crystal & symmetry & system & theory & remark & work function φ [eV] \\
\hline
Sr2Pd2Bi3 & C2/m & (100) surface, 15.9 Å film & r²SCAN & - & 3.1 \\
SrPtAl$_{2}$Si & #107 & (100) face, 10.5 Å thick film & r²SCAN & - & 3.9 \\
Ta$_{3}$W$_{4}$Cr & #123 & (110) face, 11.1 Å thick film & LDA & - & 4.6 \\
CaRuP & - & (100)-oriented film, about 12 Å thick, orientation given in the ordered crystal's axes, with lanthanum in place of the outermost calcium & r²SCAN & - & 2.6 \\
NbCo$_{2}$Te$_{3}$ & #11 & 2D form, 1 monolayer & LDA & - & 4.6 \\
CoNi$_{2}$ & - & (001)-oriented film, thickness ≈ 12 Å, indexed as {111} in the underlying cubic cell, Fe substituted for the outermost Ni & HSE06 & - & 4.4 \\
BaPt$_{2}$GeBi & #11 & (010) face, 9.3 Å thick film & r2SCAN+SOC & - & 3.5 \\
La$_{2}$Rh & #166 & (11-20) face, 6.4 Å thick film & HSE06 & - & 2.8 \\
ScHfTi$_{2}$Sb$_{2}$ & #107 & (100) face, 5.9 Å thick film & r2SCAN+SOC & - & 3.8 \\
PuCoC2 & Amm2 & (010) surface, 4.5 Å film & GGA-PBEsol & - & 3.9 \\
TiNiAl2 & P3m1 & (11-20) surface, 7.0 Å film & vdW-DF-cx & - & 3.8 \\
IrZn$_{2}$Ge & #194 & (0001) face, 8.2 Å thick film & v2-sregTM & - & 3.9 \\
Au$_{2}$Zn$_{2}$In & #127 & (100) face, 3.9 Å thick film & SG4 & doubtful & 4.2 \\
zirconium disulphide & - & zirconium-site vanadium in a sheet, 11.1% V-doped & r²SCAN & doubtful: the run may have ended in a false, metastable or unconverged electronic or spin state & 6.4 \\
HfNb$_{3}$C$_{2}$N$_{2}$ & #8 & (010) face, 7.7 Å thick film & HISS & - & 4.1 \\
CaScCu$_{2}$Ga$_{2}$ & #164 & (11-20) face, 4.3 Å thick film & GGA-PBEsol & - & 3.8 \\
NbMoN & #156 & (11-20) face, 7.7 Å thick film & WC & - & 3.5 \\
V$_{9}$W & #11 & (010) face, 4.2 Å thick film & HSE06 & - & 4.8 \\
RuZn3 & I4/mmm & (100) surface, 7.4 Å film & r²SCAN & - & 4.3 \\
SrAg3Ga2 & C2/m & (110) surface, 4.1 Å film & r2SCAN+D4 & - & 3.6 \\
LaCoGe$_{2}$ & #63 & (001) face, 12.6 Å thick film & HSE06 & - & 3.8 \\
Pt$_{4}$B & #166 & (0001) face, 5.3 Å thick film & GGA-PBEsol & - & 5.5 \\
Ti$_{2}$CoIn & #12 & (100) face, 12.3 Å thick film & HSE06 & - & 3.0 \\
La2Ir & - & (10-10) film, about 11 Å thick & LDA & - & 2.8 \\
ZrMoSi & #62 & (010) face, 3.5 Å thick film & vdW-DF-C09 & - & 3.5 \\
RhZn$_{2}$Ga & #11 & (010) face, 8.3 Å thick film & r²SCAN & - & 4.6 \\
SnSeTe & - & In substituting for Sn in a sheet, 1 in 8 & rev-vdW-DF2 & doubtful & 5.5 \\
Cu$_{2}$Sn$_{3}$ & - & (0001)-oriented film, approx. thickness 8 Å, Au instead of the outermost Cu & HSE06 & - & 4.3 \\
Zr$_{4}$NiS$_{8}$ & #12 & (100) face, 8.4 Å thick film & GGA-PBEsol & - & 4.1 \\
ZrTiSe$_{2}$Te$_{2}$ & - & tellurium-site bromine (site 4 of 4) in a sheet, substituted fraction x = 1/12 & r2SCAN+D3(BJ) & doubtful & 5.0 \\
Ir$_{4}$Cu & #87 & (101) face, 9.6 Å thick film & HSE06 & - & 4.8 \\
Nb4GeSe8 & C2/m & sheet, 1 layer & r2SCAN+SOC & - & 5.6 \\